Calculated properties

Compound	Space group	Theory	Result	lab value
orthorhombic Cs₂PoS₂	Cmc2₁, no. 36	HSE06 hybrid DFT	calculated least direct gap 1.75 eV; calculated band gap with spin-orbit coupling 1.55 eV; calculated least direct gap with spin-orbit coupling 1.63 eV	-
orthorhombic LuPtSi	Pnma, no. 62	r2SCAN meta-GGA	mean Bader charge (Lu) 1.73 e; mean Bader charge (Pt) -1.87 e; mean Bader charge (Si) 0.13 e	-
rhombohedral CuGa₂LaNi₄	R-3m, no. 166	r2SCAN meta-GGA	mean Bader basin volume (La) 22.6 Å³; mean Bader basin volume (Ni) 14.1 Å³; mean Bader basin volume (Cu) 10.8 Å³; mean Bader basin volume (Ga) 13.8 Å³	-
orthorhombic CsO₆PuU	Imma, no. 74	r2SCAN meta-GGA	site moments (Pu) 2.74 μB	-
Al2Te3	Cc	HSE06 hybrid DFT	calculated least direct gap 2.23 eV; calculated band gap with spin-orbit coupling 1.93 eV; calculated least direct gap with spin-orbit coupling 2.08 eV	Al2Te3 (phase not stated): band gap = 2.5 eV; Al2Te3 (wurtzite, P63mc): optical gap = 2.2 eV (300 K)
monoclinic AcP₄PaSr₂	P2/m, no. 10	r2SCAN+rVV10	mean Bader basin volume (Sr) 19.9 Å³; mean Bader basin volume (Ac) 25.0 Å³; mean Bader basin volume (Pa) 21.2 Å³; mean Bader basin volume (P) 34.3 Å³	-
monoclinic ordered Cs₀.₅K₀.₅CoBr₃	C2/c, no. 15	r2SCAN+U+rVV10	nearest neighbours (Co–Br) 2.37 Å; nearest neighbours (K–Br) 3.16 Å; nearest neighbours (Cs–Br) 3.61 Å	-
triclinic Hf₂N₂O	P1, no. 1	r2SCAN meta-GGA	formation energy -2.47 eV/atom	-
orthorhombic K₂O₅PuRb	Immm, no. 71	r2SCAN meta-GGA	calculated least direct gap 1.97 eV; calculated band gap with spin-orbit coupling 1.43 eV	-
triclinic C₁₄H₂₂I₂N₂O₄PtS₂	P-1, no. 2	r2SCAN+rVV10	mean Bader basin volume (I) 49.4 Å³	-
Ruddlesden–Popper bilayer strontium ruthenate	Ccce, no. 68	r2SCAN meta-GGA	magnetisation 0.30 T; spin polarisation at Fermi level -100 %	-
BGaNi₂O₅ ludwigite	-	r2SCAN+U	hole mass (along b) 1.3 m_e; hole mass (along c) 5.2 m_e	-